Calculated properties

formula & case & theory & remark & Co-O bond length in the transition state (breaking bond) [Å] & magnitude of the imaginary frequency at the transition state in the rigid-slab approximation [1/cm] & net adsorbate charge at the transition state from Bader analysis [e] & ZPVE correction to the forward barrier height [eV] \\
\hline
Co(CO)(NO)* ⟶ Co(NO)* + CO* on Al/Co-terminated CoAl(110) with an O areal density of 11.0 atoms per nm² & slab area 0.91 × 10⁻¹⁴ cm² per cell & rev-vdW-DF2 & the surface itself rearranges; the program warned about an electronic state & 2.73 & 89 & -0.49 & -0.04 \\